the reaction Rh(acac)(cod)* + O* → Rh(cyclo[CH2CH2CHCHCH2CHCHCH])(acac)* + OH* on Rh(100), acac: acetylacetonate, cod: 1,5-cyclooctadiene by rev-vdW-DF2 (remark: this method puts whole depositions too far uphill) => ΔE_rxn (species adsorbed separately) -0.28 eV
wurtzite AlN, Ge_Al–Li_Al complex, charge 0, spin 1/2, about Cs symmetry, nucleus: Li with 4 N at 1.94 to 2.33 Å, part of the defect, 2.33 Å from the atom with the most spin by HSE06 => ⁷Li principal hyperfine coupling constant of smallest magnitude -1.23 MHz, intermediate-magnitude principal component of the ⁷Li HFC tensor -9.65 MHz, ⁷Li A-tensor eigenvalue with the largest absolute value -9.94 MHz
4H-SiC(0001), with one H on each top Si atom, etch step (*C)3Si• + CHF3(g) → (*C)3SiF + CHF2(g) (the dangling bond taking F from CHF3), 0.98 nm² cell by transition-state theory on HSE06-D3(BJ)//r2SCAN+rVV10 (remark: this method missed its lab check on barriers; on the hexagonally stacked one of this polytype's two terraces; semilocal DFT tends to lower or remove radicals' barriers) => log10 reaction rate (s⁻¹ per free site, from gas, 1 Torr, 25 °C) -15.2, log10 reaction rate (s⁻¹ per free site, from gas, 1 Torr, 250 °C) -7.4, log10 reaction rate (s⁻¹ per free site, from gas, 1 Torr, 600 °C) -3.0, base-10 logarithm of the first-order rate constant in s⁻¹ for reaction of the adsorbed reactant at 25 °C -6.9
NF3 adsorbed on Si(100)-(2×1), with one F on each dimer atom, coverage 0.85 per nm², intact by HSE06-D3//r2SCAN+rVV10 (remark: not checked against measurements; at best metastable, as a reacted form is lower in r2SCAN+rVV10) => adsorption energy E_ads (negative = exothermic) -0.11 eV
a Ge vacancy near the interface of pseudomorphic Si0.5Ge0.5 on Si(001), 3.5 Å into the Si0.5Ge0.5 from interface 1 by HSE06 (remark: one site in one model; shallow levels aren't counted; a nearby site is lower; a lower state of another sort isn't counted) => stable charge state at the VBM of Si0.5Ge0.5 0.00 e, thermodynamically stable charge state at EF = E_CBM in Si0.5Ge0.5 -2 e
gaseous InH(NEt2), name: (diethylamido)hydridoindium by binary-encounter-Bethe (BEB) theory on G0W0 levels//ωB97X-D3(BJ) (remark: this method missed its lab check) => maximum total electron-impact ionization cross section 19.8 Å²
amorphous InGaZnO4 with 6.9 OH per nm², band of the antisymmetric deformation of SiH3 bonded to O (one mode per cell) at the reacting site before the step O-H* + O-SiH3* → (O)2SiH2* + H2 (earlier: SiH3(NiPr2) binds at O-H and loses NiPr2 as HNiPr2), 1.2 nm² cell by PBEsol (remark: not checked against measurements; one small patch, and a learned potential made the glass) => integrated IR absorption intensity per cell, polarised along the surface normal 0.0 km/mol
monoclinic Ga2O3, As_Ga, charge +1, spin 1/2, on the Ga site with 4 O at a mean 1.84 Å, about Cs symmetry, nucleus: As with 4 O at 1.77 to 1.92 Å, part of the defect and with the most spin by HSE06 (remark: this charge is never the stable one; the isotropic part lacks core polarization; in a test radical the isotropic part was over 25% off the all-electron value) => ⁷⁵As isotropic hyperfine coupling constant a_iso 4795 MHz, ⁷⁵As anisotropic HFCC (A∥ − A_iso)/2 60.0 MHz
α-cristobalite SiO2(101) with 2.4 OSiMe3 and 2.4 OH per nm², Cl atom (bonded to Sn; Cl-Sn 2.34 Å) of intact adsorbed SnCl4, coverage 0.61 per nm² by r2SCAN ΔSCF on r2SCAN+rVV10 geometries (remark: its lab check passed, but had no case like this; one of several forms of this termination) => binding energy Eb of the chlorine 2p3/2 level with respect to the vacuum level of the surface without adsorbates (calibrated to one measured line) 204.06 eV
oxidative attack of H2O2 on the Si–Si bond of SiH(SiH3)2–SiH3 (a cluster representing silicon) in water, 4 further explicit waters, etchant at 1 mol/L, multistep oxidation by PBE0-D3(BJ)/SMD//B3LYP-D4 (remark: this method missed its lab check; no saddle was found, so a constrained structure stands in for it) => ΔG of TS1 for Si-O bond formation at 25 °C with respect to the separate reactants 100.3 kJ/mol
V_O in amorphous In-Ga-Sn-O (In:Ga:Sn = 1:1:1 at. ratio), mean over sites, Fermi level at the conduction band minimum, against ½O2 by HSE06 (remark: a learned potential made the glass; not checked against measurements; some of its traps are shallow in r2SCAN, and may ionise in a larger cell) => ΔEf (charge 0) 3.08 eV
reaction Ru(C2H5)Cp(CO)2* + H* → Ru(C2H5)(CO)2* + CpH* on Ru(10-11) by rev-vdW-DF2 (remark: this method puts whole depositions too far uphill) => ΔE_rxn (species adsorbed separately) -0.85 eV
a-As2Se3, reaction As-Se + H2 → As-H + H-Se of one molecule with one As-Se bond, at one 2.45 Å bond picked as typical, with the attacked As bonded to 3 Se, and the leaving Se to 2 As at an angle of 85° to the bond by PBE0-D3(BJ) on r2SCAN+rVV10 geometries (remark: barely checked against measurements; a learned potential made the glass; probably about 0.2 eV too low, to judge by coupled cluster on molecules) => transition state energy ETS (referenced to the free gas and pristine glass) 1.66 eV, activation energy Ea from the lowest-energy pre-reaction state at the bond 1.28 eV
a-GeS2, reaction S-S + H2O → S-OH + H-S of one molecule with one S-S bond, at one 2.06 Å bond picked for a low transition state, with the attacked S bonded to 1 S and 1 Ge, and the leaving S to 1 S and 1 Ge at an angle of 100° to the bond by r2SCAN on r2SCAN+rVV10 geometries (remark: not checked against measurements; a learned potential made the glass) => ΔE(free molecule + empty glass → pre-reaction complex) -0.30 eV
reaction Ti(N(CH3)2)2Cl2* → Ti(CH3NCH2)(N(CH3)2)Cl2* + H* on Si-terminated C54-TiSi2(111) precovered with 17.6 Ti per nm², 1.36 nm² cell by rev-vdW-DF2 (remark: this method missed its lab check on clean surfaces' barriers; the program warned about an electronic state; an adsorbed state may be short-lived; it may split as it lands) => activation energy from the adsorbed reactant 0.42 eV
Mg substituting for Co at the coincidence interface of Si-terminated CoSi2(111) with β-Si3N4(0001), most stable site, one solute atom per 0.49 nm², matched at 4:1 surface cells, rotated by 0°, Si3N4 strained by -1.2% and -1.2% by r2SCAN (remark: an idealized interface, with no sites tried inside the Si3N4) => distance between the magnesium solute and its closest nitrogen neighbor 2.25 Å, distance between the magnesium solute and its closest silicon neighbor 2.58 Å, Bader charge of the magnesium solute 1.68 e, Voronoi polyhedral volume of the Mg solute atom 14.8 Å3
a parallel bilayer of GaSe-type AlSe on PtSe2 in AbC BccB stacking, sites lettered from the bottom, anions in capitals, strained to a common lattice by r2SCAN+rVV10 (remark: not checked against measurements) => energy relative to AbC AbbA stacking -1.85 meV per unit cell, interlayer distance between facing atomic planes 3.278 Å, electrostatic potential difference (vacuum above minus vacuum below) 147.2 mV, wavenumber of the rigid-layer shear mode 13.7 cm^-1, layer-breathing mode (LBM) frequency for rigid layers 27.4 cm^-1, interlayer electron transfer (bottom to top) -4.12 ×10¹² cm⁻²
Ge vacancy near the interface of HfO2/SiO2 on Si0.75Ge0.25(001) pseudomorphically strained to Si, 3.1 Å into the Si0.75Ge0.25 from interface 4, the lower (001) face of Si0.75Ge0.25 against SiO2, at a site bonded to 2 Ge + 2 Si by HSE06 (remark: one site in one model; not converged with the cell's size; this method missed its lab check) => ET,vert(0→-1) − EV(Si0.75Ge0.25) 0.64 eV, structural relaxation energy after vertical charging, q = 0 to q = -1 0.26 eV, ET,vert(-1→0) − EV(Si0.75Ge0.25) 0.22 eV, structural relaxation energy after vertical charging, q = -1 to q = 0 0.15 eV, total mass-weighted displacement, 0/-1 4.5 amu^½ Å
Ti in P6_3/mmc, #194, Zn_Ti by r2SCAN => atomic magnetic moment of zinc 0 μB, closest Zn-Ti contact 2.84 Å
body-centered cubic Nb, V_Nb-mediated Sn_Nb diffusion, path: the lowest for long-range travel by PBEsol (remark: a rival form or path lies close; an unconfirmed saddle; this method missed its lab check) => lowest principal value of the migration dipole tensor, P_saddle − ⟨P_ground⟩ with the ground state averaged over its orientations (positive when it dilates the lattice) -3.3 eV, second-largest eigenvalue of the migration dipole tensor P_sad − ⟨Pgs⟩, ground state averaged over its orientations, positive sign for dilation 1.6 eV, highest principal value of the activation elastic dipole tensor (saddle point minus orientation-averaged ground state, positive for expansion) 3.5 eV
amorphous mixed oxide of indium, gallium and zinc in the atomic proportions 2:1:2, O atom (bonded to 1 In and 3 Zn; 2.99 Å from the defect) at interstitial H (charge -1; as H on metal; nearest metals Zn at 1.6 Å, In at 1.9 Å, Ga at 3.4 Å, Zn at 3.5 Å and Zn at 3.5 Å) by LAK on r2SCAN geometries (remark: such values missed their lab check; a learned potential made the glass; usually not the lowest form at this charge; the sign means little, as η is near 1) => oxygen-17 quadrupolar coupling C_Q -1.46 MHz
AlCl3 adsorbed on Al/Ni-terminated NiAl(110) precovered with 3.0 Me-amd per nm², 1.64 nm² cell, Me-amd: N,N'-dimethylacetamidinate by r2SCAN+rVV10//rev-vdW-DF2 (remark: the same calculation in rev-vdW-DF2 missed its lab check on clean surfaces; the clean surface's cell may differ in width) => change in adsorption energy relative to the clean surface (positive = weaker binding) 0.48 eV
layered hexagonal (held flat) ZnO with Na on 4.17% of the cation sites and Al on 4.17% of the cation sites, stress-free, one quasi-random Zn44Na2Al2O48 cell by PBEsol (remark: not checked against measurements) => cell length a 3.418 Å, cell parameter c 4.462 Å
reaction PtCl2(CO)2* → PtCl2(CO)* + CO* on Si-terminated PtSi(011) (axes b < a < c) precovered with 15.8 Si per nm², 1.58 nm² cell by r2SCAN+rVV10//rev-vdW-DF2 (remark: the same calculation in rev-vdW-DF2 missed its lab check on clean surfaces' barriers; the search may have missed a lower arrangement of the layer; only an estimate, as no saddle converged; the clean surface's value is doubtful) => transition-state energy relative to that on the clean surface, both referenced to the gas phase 1.01 eV
baddeleyite (ZrO2), F_O–Nb_Zr complex, charge 0, spin 1, on the O site with 3 Zr at a mean 2.09 Å, about C1 symmetry, nucleus: F with 2 Zr at 2.15 to 2.26 Å and 1 Nb at 2.22 Å, part of the defect, 2.22 Å from the atom with the most spin by HSE06 => Voronoi spin population of the atom 0.057 electrons, spin-up minus spin-down p occupation in the atom's PAW sphere 0.007 electrons
Si–Si bond scission by HF2⁻ in water for the silicon model cluster SiF3–Si(OH)3, 3 further explicit waters, etchant at 1 mol/L, associative path by ωB97M-V/SMD//B3LYP-D4 (remark: this method missed its lab check) => free energy of activation ΔG_act (25 °C, max. rise from reactants or any prior minimum) 48.9 kJ/mol, log10 of the pseudo-first-order Eyring rate constant per bond in s⁻¹ at 25 °C and 1 mol/L etchant 4.2, log10 of the bimolecular Eyring rate constant per bond (L mol⁻¹ s⁻¹, 25 °C, dilute limit) 8.2
m-HfO2(010) between two W(110) contacts (5.6 extra O/nm²), W atom (bonded to 1 H at 1.84 Å and 10 W at 2.65 to 3.18 Å; bonded to the added H; 2.1 Å into the electrode from the electrode's outer plane) at interstitial H (3.3 Å into the electrode from the electrode's outer plane) in a stack by PBEsol ΔSCF on r2SCAN geometries (remark: atoms' shifts narrowly missed their lab check; one small model of the interface) => W 4f7/2 XPS peak position in binding energy (EF = 0, calibrated to one measured peak) 31.30 eV, W 4f core-level shift relative to the mean binding energy inside the defect-free electrode 0.16 eV, ΔE_init(W 4f) relative to the mean binding energy inside the electrode of the defect-free cell 0.18 eV, final-state contribution to the W 4f core-level shift relative to the mean line inside the electrode without the defect -0.02 eV
HfAl3 in I4/mmm, #139, isolated 0.7 nm thick (112) slab, D022 structure, 3 atomic layers, 300 K, current along [1-10] by PBEsol on rescaled r2SCAN geometries (remark: not checked against measurements) => width-normalized ballistic conductance 4.82 G₀/nm, area-normalized ballistic conductance 0.530 ×10¹⁵ S/m², bulk-normalized ballistic conductance per area 1.15, (σ/τ)/(σ/τ)_bulk at equal constant τ 0.531
HfO2(001) (monoclinic, clean surface), Al atom (bonded to 2 C and Cl, and to O of the surface) of intact adsorbed AlMe2Cl, coverage 0.95 per nm² by r2SCAN ΔSCF on r2SCAN+rVV10 geometries (remark: not checked against measurements; the surface is metastable, as it has a lower form; a bond of the surface opens) => Al 2p3/2 core-level shift (CLS) referenced to Al coordinated by 2 C and Cl in the free AlMe2Cl molecule -1.85 eV, ΔEi of the Al 2p3/2 level w.r.t. Al bonded to 2 C and Cl in gaseous AlMe2Cl -0.62 eV, Al 2p3/2 CLS final-state contribution (ref. Al bonded to 2 C and Cl, gaseous AlMe2Cl) -1.23 eV
amorphous mixed oxide of indium, gallium and zinc in the atomic proportions 5:1:6, O atom (bonded to 3 In and 1 Zn at 2.02 to 2.32 Å), defect-free, quenched sample 7 by HSE06 on r2SCAN geometries (remark: such values missed their lab check; a learned potential made the glass) => oxygen-17 quadrupolar coupling C_Q 3.28 MHz
excess nitrogen atom in a-W4N, in one cell, at the highest saddle of the easiest endless path, with nearby atoms W 1.97, W 1.98, W 2.11, W 2.12 Å away, without zero-point energy by PBEsol on rescaled r2SCAN geometries (remark: not checked against measurements; exchange with the host's own atoms wasn't searched, and may be easier; for H in metallic glasses such barriers are mostly above the measured ones; a learned potential made the glass) => activation energy for permeation per atom relative to N2 gas 0.45 eV, Ea for diffusion 2.33 eV
pristine Ir(111) slab, band of the antisymmetric C-H stretch of CH3 bonded to C (one mode per cell) at the reacting site after the step Pt(MeCp)Me3 → Pt(MeCp)Me2* + Me*, 1.0 nm² cell by r2SCAN+rVV10 (remark: such values missed their lab check in r2SCAN+rVV10; other bonds also changed, which the equation doesn't show; the product may have lower forms) => harmonic vibrational wavenumber ν̃ 3106 cm^-1, anharmonic frequency (Morse estimate) 2977 cm^-1, ω_harm (D in place of H) 2304 cm^-1